Simulation summary

crystal  space group  case  theory  remark  result
F12MnTa2  -  V_F⁰ defect (site 6 of 6) in a sheet, periodic cell with 30 atoms  GGA-PBEsol  -  net spin magnetization integrated over the cell 11 Bohr magnetons; maximum atom-resolved spin moment 4.334 Bohr magnetons
O2Te  C2/c  Fe_Te defect, 1-in-8 replacement  GGA-PBEsol  -  net spin magnetization integrated over the cell 4 Bohr magnetons; maximum atom-resolved spin moment 3.500 Bohr magnetons
O4SrTe  I41/a  H_i⁰ defect, periodic cell with 24 atoms  LMBJ  -  net spin magnetization integrated over the cell 1 Bohr magnetons; maximum atom-resolved spin moment 0.242 Bohr magnetons
Ba3Fe2MgO9  P-3m1  Co_Fe defect, 1-in-6 replacement  r²SCAN  -  net spin magnetization integrated over the cell 3 Bohr magnetons; maximum atom-resolved spin moment 3.040 Bohr magnetons
GeSe6Sn5  C2/m  Sn_Se⁰ defect (site 1 of 2), periodic cell with 36 atoms  HSE  doubtful  net spin magnetization integrated over the cell 0.000 Bohr magnetons
MoS5Te3W3  Pm  V_S⁰ defect (site 5 of 5), periodic cell with 24 atoms  rVV10  -  net spin magnetization integrated over the cell 0.096 Bohr magnetons; maximum atom-resolved spin moment 0.059 Bohr magnetons
Bi4F2OSr8  I4/mmm  Sn_Bi defect (14-fold site), 1-in-8 replacement  BEEF-vdW  doubtful: the moment doesn't fit the electron count, so bands are partly filled on this k-mesh  net spin magnetization integrated over the cell 0.525 Bohr magnetons; maximum atom-resolved spin moment 0.083 Bohr magnetons
monazite-type LaO4V  -  Ca_La defect, 1-in-4 replacement  rMS-RPBEl  -  net spin magnetization integrated over the cell 0.999 Bohr magnetons; maximum atom-resolved spin moment 0.168 Bohr magnetons
Al2InN4Sc  P3m1  Li_i⁰ defect, periodic cell with 32 atoms  LDA  doubtful  net spin magnetization integrated over the cell 0.001 Bohr magnetons; maximum atom-resolved spin moment 0.000 Bohr magnetons
Cd3MgO6Zn2  Pm  Cu_Zn defect (site 1 of 2), 1-in-4 replacement  r²SCAN  -  net spin magnetization integrated over the cell 1 Bohr magnetons; maximum atom-resolved spin moment 0.646 Bohr magnetons
CsRbCd2Sb2  P-3m1  Sn substituting for Sb, 1 in 8  r2SCAN+D3(BJ)  doubtful: the moment doesn't fit the electron count, so bands are partly filled on this k-mesh  net spin magnetization integrated over the cell 0.556 Bohr magnetons; maximum atom-resolved spin moment 0.153 Bohr magnetons
S2TeZn3  P63mc  As_Te defect, 1-in-6 replacement  r2SCAN+D3(BJ)-ATM  doubtful  net spin magnetization integrated over the cell 0.171 Bohr magnetons; maximum atom-resolved spin moment 0.037 Bohr magnetons
murdochite-type Mg6MnO8  -  V_O⁰ defect (5-fold site), periodic cell with 30 atoms  TASK  -  net spin magnetization integrated over the cell 6 Bohr magnetons; maximum atom-resolved spin moment 3.472 Bohr magnetons
ScCd3InO6  R3m  Au substituting for Cd (site 2 of 3), 1 in 12  vdW-DF-C09  doubtful  net spin magnetization integrated over the cell 0.346 Bohr magnetons; maximum atom-resolved spin moment 0.117 Bohr magnetons
MnO6RaTe  P312  Ar_i⁰ defect, periodic cell with 27 atoms  r²SCAN  -  net spin magnetization integrated over the cell 9 Bohr magnetons; maximum atom-resolved spin moment 2.618 Bohr magnetons
Mg6NiO8  Fm-3m  Mg_i⁰ defect, periodic cell with 30 atoms  MS0  -  net spin magnetization integrated over the cell 2 Bohr magnetons; maximum atom-resolved spin moment 0.923 Bohr magnetons